DFT results

According to OFR2, L12 TiPd3 in Pm-3m has an electronic density of states near the Fermi level (within about 0.4 eV) of 0.800 states/eV per atom.

At the MACE-MPA-0+D3(BJ) (machine-learned potential) level, an AgScTe₂O₈(100) slab in Cmmm (10.1 Å film) shows a γ_surf of 1.36 J/m^2.

At the HSE12 level, a stannite HgCu₂GeS₄(100) slab in I-42m (5.5 Å film) shows a calculated direct band gap of 2.027 eV. In the lab, bulk HgCu2GeS4 (high-temperature orthorhombic, Pmn21) shows a band gap of 1.6 eV.

At the PET-MAD-S 1.6 (machine-learned potential) level, the Si_As defect (site 4 of 4) in Al₄GaPAs₄ in P1 (1 in 12) shows a ΔE_sub of 2.14 eV.

At the rev-vdW-DF2 level, the (001) surface of Au5Zn2Al2 in C2/m (10.4 Å film) shows an electronic density of states near the Fermi level (within about 0.2 eV) of 0.256 states/eV per atom.

At the GAM level, the Zn_Nb defect (6-fold site) in Nb₃Si₂ in P4/mbm (1 in 18) (remark: doubtful: it includes the strain energy of another functional's geometry) shows a ΔE_sub of 3.07 eV.

According to DFT (PBEsol), the V_Cu× defect (site 3 of 3) in ZnCu₂Sc₃ in P-3m1 (36-atom cell, from the pure elements) has a formation energy E_f of 1.34 eV.

According to r2SCAN meta-GGA, Al₂GaAsSb₂ in P3m1 has a calculated energy gap between occupied and unoccupied states of 0.106 eV.